DFT (LDA) predicts that NaSbTe2 (Fdd2) (remark: doubtful: it includes the strain energy of another functional's geometry) has a total energy with respect to the C2/c-ordered phase of -15.74 meV/atom.

OFR2 predicts that SbTeSe4 (C2/m) (R-3m order) (remark: doubtful: it includes the strain energy of another functional's geometry) has a total energy with respect to the C2/c-ordered phase of -1.828 meV/atom.

SCAN+rVV10 predicts that Pd4AgAu2 (C2) (Imm2 order) (remark: doubtful: it includes the strain energy of another functional's geometry) has a total energy with respect to the C2/c-ordered phase of 6.938 meV/atom.